First-principles data

Calculations on a shorted capacitor of wurtzite Al0.67Sc0.33N (0001) between Si-ended CoSi2(111) electrodes (8 cation planes thick, ordered alloy with zigzag chains of the rarer cation, fluorite-type CoSi2 strained to fit the film, abrupt single-domain model, at the interface that the polarization points away from) with r2SCAN+rVV10 (remark: not checked against measurements; an electrode reconstructed) yield an areal density of contacts between scandium in the film and silicon in the electrode of 6.0 per nm², a shortest distance from a film scandium atom to an electrode silicon atom of 2.73 Å and a mean contact distance between the film's scandium and the electrode's silicon atoms of 2.89 Å.